Calculated properties

hybrid DFT (HSE06) run on alpha-quartz GeO2, Ge vacancy (V(Ge)), net spin moment: 0 μB for charge 0, 1 μB for charge -1, metastable defect configuration for charge 0 (remark: a lower electronic state was found; it has rearranged away from the named sites; one charge is never the lowest (negative U); from an extrapolated curve; such values missed their lab check) finished: relaxation energy in charge state -1, from the equilibrium geometry of charge state 0 = 4.17 eV
DD-r2SCAN run on bixbyite In2O3, complex formed by substitutional Hf on the In site and an O vacancy (Hf(In)–V(O)), In site type: 6 × O at mean 2.19 Å, spin polarization 0 μB at q = +3 and 1 μB at q = +2 (remark: the pair isn't bound at some charges; such values missed their lab check) finished: relaxation energy in charge state +3, from the equilibrium geometry of charge state +2 = 0.88 eV, Huang-Rhys parameter for charge state +3, from the relaxed geometry of charge state +2 = 32, 1D effective phonon energy ħΩ, charge +3, +3/+2 CCD = 23 meV, 1D effective phonon energy ħΩ, charge +2, +3/+2 CCD = 20 meV
hybrid DFT (HSE06) run on wurtzite ZnO, substitutional Bi on the Zn site (Bi(Zn)), net spin moment: 0 μB for charge +3, 1 μB for charge +2 (remark: such values missed their lab check) finished: relaxation energy in charge state +3, from the equilibrium geometry of charge state +2 = 1.02 eV, relaxation energy in charge state +2, from the equilibrium geometry of charge state +3 = 1.12 eV
HISS run on zinc-blende SiGe in F-43m, #216, complex formed by substitutional B on the Si site and a Si vacancy (B(Si)–V(Si)), atomically ordered alloy, net magnetization 2 μB/cell (q = -1), 1 μB/cell (q = -2) (remark: the spin is unsure; the pair isn't bound at some charges; such values missed their lab check) finished: relaxation energy in charge state -1, from the equilibrium geometry of charge state -2 = 0.19 eV, Huang-Rhys parameter for charge state -1, from the relaxed geometry of charge state -2 = 15, 1D effective phonon energy ħΩ, charge -1, -1/-2 CCD = 13 meV, relaxation energy in charge state -2, from the equilibrium geometry of charge state -1 = 0.08 eV, Huang-Rhys parameter for charge state -2, from the relaxed geometry of charge state -1 = 6.4, 1D effective phonon energy ħΩ, charge -2, -1/-2 CCD = 13 meV
DD-r2SCAN run on corundum (Al2O3), Ag interstitial (Ag(i)), net spin moment: 1 μB for charge +2, 0 μB for charge +1 (remark: the same atoms are lower as another defect; such values missed their lab check) finished: relaxation energy in charge state +2, from the equilibrium geometry of charge state +1 = 1.35 eV, Huang-Rhys parameter for charge state +2, from the relaxed geometry of charge state +1 = 18, 1D effective phonon energy ħΩ, charge +2, +2/+1 CCD = 66 meV, relaxation energy in charge state +1, from the equilibrium geometry of charge state +2 = 1.47 eV, Huang-Rhys parameter for charge state +1, from the relaxed geometry of charge state +2 = 20, 1D effective phonon energy ħΩ, charge +1, +2/+1 CCD = 67 meV
DFT (r2SCAN) run on beta-Si3N4 in P63/m, #176, complex formed by substitutional Ge on the Si site and substitutional Ge on the Si site (Ge(Si)–Ge(Si)), net spin moment: 1 μB for charge -1, 0 μB for charge -2, metastable defect configuration for charge -1 (remark: it has rearranged away from the named sites; one charge is never the lowest (negative U); such values missed their lab check) finished: relaxation energy in charge state -1, from the equilibrium geometry of charge state -2 = 1.08 eV, Huang-Rhys parameter for charge state -1, from the relaxed geometry of charge state -2 = 45, 1D effective phonon energy ħΩ, charge -1, -1/-2 CCD = 20 meV, relaxation energy in charge state -2, from the equilibrium geometry of charge state -1 = 1.43 eV, Huang-Rhys parameter for charge state -2, from the relaxed geometry of charge state -1 = 49, 1D effective phonon energy ħΩ, charge -2, -1/-2 CCD = 26 meV
r2SCAN+rVV10 with HSE06 band edges run on In3AlAs4 in P-43m, #215, substitutional Pd on the Al site (Pd(Al)), atomically ordered alloy (remark: unreliable, as a larger cell changes the relaxation energy greatly) finished: reorganization energy for hole capture by the q = -1 defect = 0.13 eV, mean phonon energy ħω for hole capture at q = -1 = 16 meV
DFT (r2SCAN) run on c-BAs, substitutional copper impurity at the boron site, M_tot = 2 μ_B at q = 0, M_tot = 1 μ_B at q = -1 (remark: the spin is unsure; such values missed their lab check) finished: relaxation energy in charge state 0, from the equilibrium geometry of charge state -1 = 0.04 eV, Huang-Rhys parameter for charge state 0, from the relaxed geometry of charge state -1 = 2.8, 1D effective phonon energy ħΩ, charge 0, 0/-1 CCD = 16 meV, relaxation energy in charge state -1, from the equilibrium geometry of charge state 0 = 0.06 eV, Huang-Rhys parameter for charge state -1, from the relaxed geometry of charge state 0 = 2.8, 1D effective phonon energy ħΩ, charge -1, 0/-1 CCD = 22 meV
DFT (r2SCAN) run on wurtzite GaN in P63mc, #186, complex formed by substitutional Mg on the Ga site and substitutional Zn on the Ga site (Mg(Ga)–Zn(Ga)), net spin moment: 2 μB for charge 0, 1 μB for charge -1 (remark: depends on the cell's size; such values missed their lab check) finished: relaxation energy in charge state 0, from the equilibrium geometry of charge state -1 = 0.16 eV, Huang-Rhys parameter for charge state 0, from the relaxed geometry of charge state -1 = 2.0, 1D effective phonon energy ħΩ, charge 0, 0/-1 CCD = 29 meV, relaxation energy in charge state -1, from the equilibrium geometry of charge state 0 = 0.16 eV, Huang-Rhys parameter for charge state -1, from the relaxed geometry of charge state 0 = 2.0, 1D effective phonon energy ħΩ, charge -1, 0/-1 CCD = 32 meV
DFT (r2SCAN) run on HfZrO4 in Pc, La on Zr's site next to a vacancy of O, on the O site with 1 Hf + 2 Zr neighbours at a mean 2.11 Å, net spin 0 μB at charge +1 and 1 μB at charge 0 (remark: such values missed their lab check) finished: relaxation energy in charge state +1, from the equilibrium geometry of charge state 0 = 1.04 eV, Huang-Rhys parameter for charge state +1, from the relaxed geometry of charge state 0 = 31, 1D effective phonon energy ħΩ, charge +1, +1/0 CCD = 27 meV, relaxation energy in charge state 0, from the equilibrium geometry of charge state +1 = 1.06 eV, Huang-Rhys parameter for charge state 0, from the relaxed geometry of charge state +1 = 30, 1D effective phonon energy ħΩ, charge 0, +1/0 CCD = 29 meV
HISS run on alpha-quartz SiO2 in P3221, #154, complex formed by substitutional Ga on the Si site and substitutional Zr on the Si site (Ga(Si)–Zr(Si)), net spin moment: 2 μB for charge +1, 1 μB for charge 0, metastable defect configuration for charge +1 (remark: the same atoms are lower as another defect; from an extrapolated curve; such values missed their lab check) finished: relaxation energy in charge state +1, from the equilibrium geometry of charge state 0 = 1.34 eV, Huang-Rhys parameter for charge state +1, from the relaxed geometry of charge state 0 = 41
DFT (r2SCAN) run on diamond cubic Si in Fd-3m, Bi on Si's site next to interstitial C, net spin 1 μB at charge 0 and 0 μB at charge -1 (remark: such values missed their lab check) finished: relaxation energy in charge state 0, from the equilibrium geometry of charge state -1 = 0.08 eV, Huang-Rhys parameter for charge state 0, from the relaxed geometry of charge state -1 = 3.0, 1D effective phonon energy ħΩ, charge 0, 0/-1 CCD = 26 meV, relaxation energy in charge state -1, from the equilibrium geometry of charge state 0 = 0.08 eV, Huang-Rhys parameter for charge state -1, from the relaxed geometry of charge state 0 = 3.0, 1D effective phonon energy ħΩ, charge -1, 0/-1 CCD = 26 meV
hybrid DFT (HSE06) run on monoclinic HfO2, complex formed by substitutional Ba on the Hf site and an O vacancy (Ba(Hf)–V(O)), O site type: 3 × Hf at mean 2.08 Å, spin polarization 1 μB at q = -1 and 0 μB at q = -2 (remark: such values missed their lab check) finished: relaxation energy in charge state -1, from the equilibrium geometry of charge state -2 = 0.96 eV, Huang-Rhys parameter for charge state -1, from the relaxed geometry of charge state -2 = 29, 1D effective phonon energy ħΩ, charge -1, -1/-2 CCD = 26 meV, relaxation energy in charge state -2, from the equilibrium geometry of charge state -1 = 0.87 eV, Huang-Rhys parameter for charge state -2, from the relaxed geometry of charge state -1 = 27, 1D effective phonon energy ħΩ, charge -2, -1/-2 CCD = 24 meV
HISS run on 4H-SiC, Ru interstitial (Ru(i)), net spin moment: 1 μB for charge -1, 0 μB for charge -2 (remark: such values missed their lab check) finished: relaxation energy in charge state -1, from the equilibrium geometry of charge state -2 = 0.56 eV, Huang-Rhys parameter for charge state -1, from the relaxed geometry of charge state -2 = 18, 1D effective phonon energy ħΩ, charge -1, -1/-2 CCD = 27 meV, relaxation energy in charge state -2, from the equilibrium geometry of charge state -1 = 0.64 eV, Huang-Rhys parameter for charge state -2, from the relaxed geometry of charge state -1 = 16, 1D effective phonon energy ħΩ, charge -2, -1/-2 CCD = 35 meV
hybrid DFT (HSE06) run on beta-Ga2O3 in C2/m, #12, substitutional Bi on the Ga site (Bi(Ga)), Ga site type: 6 × O at mean 2.00 Å, spin polarization 0 μB at q = +2 and 1 μB at q = +1 (remark: such values missed their lab check) finished: relaxation energy in charge state +2, from the equilibrium geometry of charge state +1 = 1.19 eV, Huang-Rhys parameter for charge state +2, from the relaxed geometry of charge state +1 = 24, 1D effective phonon energy ħΩ, charge +2, +2/+1 CCD = 44 meV, relaxation energy in charge state +1, from the equilibrium geometry of charge state +2 = 1.24 eV, Huang-Rhys parameter for charge state +1, from the relaxed geometry of charge state +2 = 27, 1D effective phonon energy ħΩ, charge +1, +2/+1 CCD = 41 meV
HISS run on zinc-blende GaAs in F-43m, #216, Ti interstitial (Ti(i)), net spin moment: 2 μB for charge +2, 3 μB for charge +1 (remark: such values missed their lab check) finished: relaxation energy in charge state +2, from the equilibrium geometry of charge state +1 = 0.12 eV, Huang-Rhys parameter for charge state +2, from the relaxed geometry of charge state +1 = 6.1, 1D effective phonon energy ħΩ, charge +2, +2/+1 CCD = 19 meV, relaxation energy in charge state +1, from the equilibrium geometry of charge state +2 = 0.12 eV, Huang-Rhys parameter for charge state +1, from the relaxed geometry of charge state +2 = 5.9, 1D effective phonon energy ħΩ, charge +1, +2/+1 CCD = 20 meV
DFT (r2SCAN) run on hexagonal La2O3 in P-3m1, C on O's site, net spin 1 μB at charge +3 and 2 μB at charge +2, in a metastable form at charge +3 (remark: one charge is never the lowest (negative U); such values missed their lab check) finished: relaxation energy in charge state +3, from the equilibrium geometry of charge state +2 = 1.06 eV, Huang-Rhys parameter for charge state +3, from the relaxed geometry of charge state +2 = 32, 1D effective phonon energy ħΩ, charge +3, +3/+2 CCD = 27 meV, relaxation energy in charge state +2, from the equilibrium geometry of charge state +3 = 1.09 eV, Huang-Rhys parameter for charge state +2, from the relaxed geometry of charge state +3 = 35, 1D effective phonon energy ħΩ, charge +2, +3/+2 CCD = 26 meV
DD-r2SCAN run on cubic GaP, substitutional Cu on the Ga site (Cu(Ga)), net spin moment: 1 μB for charge -1, 0 μB for charge -2 (remark: such values missed their lab check) finished: relaxation energy in charge state -1, from the equilibrium geometry of charge state -2 = 0.12 eV, Huang-Rhys parameter for charge state -1, from the relaxed geometry of charge state -2 = 6.1, 1D effective phonon energy ħΩ, charge -1, -1/-2 CCD = 18 meV, relaxation energy in charge state -2, from the equilibrium geometry of charge state -1 = 0.13 eV, Huang-Rhys parameter for charge state -2, from the relaxed geometry of charge state -1 = 6.2, 1D effective phonon energy ħΩ, charge -2, -1/-2 CCD = 19 meV
DD-r2SCAN run on C in Fd-3m, #227, complex formed by Ge on a lattice site and Mg on a lattice site (Ge(C)–Mg(C)), net spin moment: 1 μB for charge +1, 0 μB for charge 0 (remark: it has rearranged away from the named sites; such values missed their lab check) finished: relaxation energy in charge state +1, from the equilibrium geometry of charge state 0 = 0.14 eV, Huang-Rhys parameter for charge state +1, from the relaxed geometry of charge state 0 = 2.8, 1D effective phonon energy ħΩ, charge +1, +1/0 CCD = 49 meV, relaxation energy in charge state 0, from the equilibrium geometry of charge state +1 = 0.23 eV, Huang-Rhys parameter for charge state 0, from the relaxed geometry of charge state +1 = 3.7, 1D effective phonon energy ħΩ, charge 0, +1/0 CCD = 63 meV
hybrid DFT (HSE06) run on 2H-WS2, substitutional Cr on the W site (Cr(W)) (remark: unreliable, as a larger cell changes the relaxation energy greatly; this method missed its lab check on levels) finished: reorganization energy for hole capture by the q = -1 defect = 0.14 eV
DFT (r2SCAN) run on diamond-cubic Ge in Fd-3m, Bi on Ge's site next to P on Ge's site, net spin 0 μB at charge +2 and 1 μB at charge +1 (remark: one charge is never the lowest (negative U); the pair isn't bound at some charges; from an extrapolated curve; such values missed their lab check) finished: relaxation energy in charge state +1, from the equilibrium geometry of charge state +2 = 0.10 eV, Huang-Rhys parameter for charge state +1, from the relaxed geometry of charge state +2 = 9.7
DD-r2SCAN run on rutile (TiO2), substitutional Cr on the Ti site (Cr(Ti)), net spin moment: 0 μB for charge +2, 1 μB for charge +1 (remark: a lower electronic state was found; depends on the cell's size; such values missed their lab check) finished: relaxation energy in charge state +2, from the equilibrium geometry of charge state +1 = 1.15 eV, Huang-Rhys parameter for charge state +2, from the relaxed geometry of charge state +1 = 29, 1D effective phonon energy ħΩ, charge +2, +2/+1 CCD = 34 meV, relaxation energy in charge state +1, from the equilibrium geometry of charge state +2 = 1.08 eV, Huang-Rhys parameter for charge state +1, from the relaxed geometry of charge state +2 = 40, 1D effective phonon energy ħΩ, charge +1, +2/+1 CCD = 22 meV
r2SCAN+rVV10 with HSE06 band edges run on Ge4SeS3 in P-1, #2, substitutional Nb on the Ge site (Nb(Ge)), ordered compound, not a random alloy, Wyckoff site 2i, 3 × S at d_avg = 2.44 Å (remark: unreliable, as a larger cell changes the relaxation energy greatly) finished: relaxation energy for electron capture in charge state +1 = 0.43 eV, average vibrational quantum for electron capture by a centre of charge +1 = 16 meV
hybrid DFT (HSE06) run on BN in F-43m, #216, substitutional Ni on the B site (Ni(B)), net spin moment: 3 μB for charge 0, 2 μB for charge -1 (remark: such values missed their lab check) finished: relaxation energy in charge state 0, from the equilibrium geometry of charge state -1 = 0.45 eV, Huang-Rhys parameter for charge state 0, from the relaxed geometry of charge state -1 = 5.2, 1D effective phonon energy ħΩ, charge 0, 0/-1 CCD = 71 meV, relaxation energy in charge state -1, from the equilibrium geometry of charge state 0 = 0.47 eV, Huang-Rhys parameter for charge state -1, from the relaxed geometry of charge state 0 = 5.2, 1D effective phonon energy ħΩ, charge -1, 0/-1 CCD = 74 meV